First-principles data

2D heterostructure MoSe2/MoSi2N4
functional: r2SCAN+rVV10 with HSE06 band edges
electron barrier from MoSi2N4 into MoSe2: -0.206 eV

2D heterostructure CaI2/MoSeTe
functional: r2SCAN+rVV10 with HSE06 band edges
electron barrier from MoSeTe into CaI2: 0.944 eV

2D heterostructure In2Se3-down/MgPSe3
functional: r2SCAN+rVV10 with HSE06 band edges
electron barrier from MgPSe3 into In2Se3-down: -0.433 eV

2D heterostructure PbI2/Mo0.25W0.75Se2
functional: r2SCAN+rVV10 with HSE06 band edges
electron barrier from Mo0.25W0.75Se2 into PbI2: -0.651 eV

2D heterostructure PtSeS/InSe
functional: r2SCAN+rVV10 with HSE06 band edges
electron barrier from InSe into PtSeS: -0.498 eV

2D heterostructure antimonene/ZrNCl
functional: r2SCAN+rVV10 with HSE06 band edges
electron barrier from ZrNCl into antimonene: 1.16 eV

2D heterostructure Mg(OH)2/GaGeTe
functional: r2SCAN+rVV10 with HSE06 band edges
electron barrier from GaGeTe into Mg(OH)2: 2.71 eV

2D heterostructure YOBr/Bi2Te3
functional: r2SCAN+rVV10 with HSE06 band edges
electron barrier from Bi2Te3 into YOBr: 2.84 eV

2D heterostructure CdCl2/HfSSe
functional: r2SCAN+rVV10 with HSE06 band edges
electron barrier from HfSSe into CdCl2: 1.27 eV

PtSeS on ZrS2
functional: r2SCAN+rVV10 with HSE06 band edges
electron barrier from ZrS2 into PtSeS: 0.378 eV

2D heterostructure CdPSe3/WSeTe
functional: r2SCAN+rVV10 with HSE06 band edges
electron barrier from WSeTe into CdPSe3: -0.695 eV

2D heterostructure PtSe2/PbI2
functional: r2SCAN+rVV10 with HSE06 band edges
electron barrier from PbI2 into PtSe2: 0.173 eV

2D heterostructure LaOCl/MoO3
functional: r2SCAN+rVV10 with HSE06 band edges
electron barrier from MoO3 into LaOCl: 4.41 eV

MoSe2 on PtTeSe
functional: r2SCAN+rVV10 with HSE06 band edges
electron barrier from PtTeSe into MoSe2: 0.624 eV

2D heterostructure GeBi2Te4/WSTe
functional: r2SCAN+rVV10 with HSE06 band edges
remark: unreliable, as it has next to no gap
electron barrier from WSTe into GeBi2Te4: -1.64 eV

2D heterostructure MgI2/In2Se3-tet
functional: r2SCAN+rVV10 with HSE06 band edges
electron barrier from In2Se3-tet into MgI2: 1.48 eV

CdBr2 on SnSe2
functional: r2SCAN+rVV10 with HSE06 band edges
electron barrier from SnSe2 into CdBr2: 1.52 eV

2D heterostructure CaFI/BiClTe
functional: r2SCAN+rVV10 with HSE06 band edges
electron barrier from BiClTe into CaFI: 2.62 eV

2D heterostructure GaGeTe/InSe
functional: r2SCAN+rVV10 with HSE06 band edges
electron barrier from InSe into GaGeTe: 0.256 eV

2D heterostructure SnSe/SnS2
functional: r2SCAN+rVV10 with HSE06 band edges
remark: unreliable, as it has next to no gap
electron barrier from SnS2 into SnSe: 1.08 eV

2D heterostructure WSeS/WTeS
functional: r2SCAN+rVV10 with HSE06 band edges
electron barrier from WTeS into WSeS: 0.377 eV

2D heterostructure HfSSe/PtSTe
functional: r2SCAN+rVV10 with HSE06 band edges
electron barrier from PtSTe into HfSSe: -0.896 eV

2D heterostructure CH/GeSe
functional: r2SCAN+rVV10 with HSE06 band edges
electron barrier from GeSe into CH: 2.03 eV

2D heterostructure HfS2/ZnPS3
functional: r2SCAN+rVV10 with HSE06 band edges
electron barrier from ZnPS3 into HfS2: -1.54 eV

2D heterostructure GaGeTe/MgAl2Se4
functional: r2SCAN+rVV10 with HSE06 band edges
electron barrier from MgAl2Se4 into GaGeTe: -0.469 eV

2D heterostructure WSSe/ZnPS3
functional: r2SCAN+rVV10 with HSE06 band edges
electron barrier from ZnPS3 into WSSe: 0.0395 eV

2D heterostructure BN/ZrSSe
functional: r2SCAN+rVV10 with HSE06 band edges
electron barrier from ZrSSe into BN: 3.90 eV

Bi2Te2Se on HfSSe
functional: r2SCAN+rVV10 with HSE06 band edges
electron barrier from HfSSe into Bi2Te2Se: -0.241 eV

2D heterostructure WTe2/phosphorene
functional: r2SCAN+rVV10 with HSE06 band edges
electron barrier from phosphorene into WTe2: 0.158 eV

2D heterostructure Mo0.5W0.5Te2/GeH
functional: r2SCAN+rVV10 with HSE06 band edges
electron barrier from GeH into Mo0.5W0.5Te2: -0.458 eV

PtSSe on MoSe2
functional: r2SCAN+rVV10 with HSE06 band edges
electron barrier from MoSe2 into PtSSe: -0.0381 eV

PtSTe on ZrSSe
functional: r2SCAN+rVV10 with HSE06 band edges
remark: unreliable, as it has next to no gap
electron barrier from ZrSSe into PtSTe: 0.967 eV